Calculated properties

A C atom (bonded to 4 Si at 1.75 to 1.88 Å; 2.5 Å from the defect's centre; 1.6 Å into the 4H-SiC from the interface at the Si face (0001) of 4H-SiC) at a C dangling bond (backed by three Si, a C adatom over a second-layer C) with N in place of the C (charge 0; 0.3 Å into the amorphous SiO2 from the interface at the Si face (0001) of 4H-SiC) in a stack of SiO2 on the polar faces of 4H-SiC was studied in HSE06 hybrid DFT (remark: one small model of the interface; atoms move off their sites), where its IAO atomic charge of carbon in the electronic ground state equals -1.12 e.

Within HSE06 hybrid DFT, an added C atom (bonded to 3 O at 1.23 to 1.32 Å; 3.3 Å into the amorphous InGaZnO4 from the interface) at C on O's site with added H (charge +7; 4.6 Å into the amorphous InGaZnO4 from the interface) in a stack of a-Al2O3-coated a-InGaZnO4 (remark: one small model of the interface; includes a wider rearrangement of the stack; an unsure alignment; atoms move off their sites) is found to have an IAO atomic charge of carbon in the electronic ground state of 0.72 e.